{"formula": "free-standing ZrO2 slab (parent phase: tetragonal P42/nmc, orientation: (001), cation layers: 4)", "case": "orientation given for a 3.6 × 3.6 × 5.2 Å bulk cell, each surface carrying 2 adsorbed H2O per 26 Å²", "xc": "LDA on r2SCAN+rVV10 geometries", "remark": "not checked against measurements; it may have no barrier to the lower form; only metastable", "total energy referenced to the bulk monoclinic (P21/c) crystal and isolated H2O molecules at T = 0 K [meV per cation]": -98.1}
{"formula": "free-standing HfO2 slab (parent phase: tetragonal P42/nmc, orientation: (001), cation layers: 6)", "case": "orientation given for a 3.6 × 3.6 × 5.2 Å bulk cell, each surface carrying 4 adsorbed H2O per 25 Å²", "xc": "one-shot HSE06 on r2SCAN+rVV10 orbitals and geometries", "remark": "not checked against measurements; it may have no barrier to the lower form; only metastable", "total energy referenced to the bulk monoclinic (P21/c) crystal and isolated H2O molecules at T = 0 K [meV per cation]": 36.2}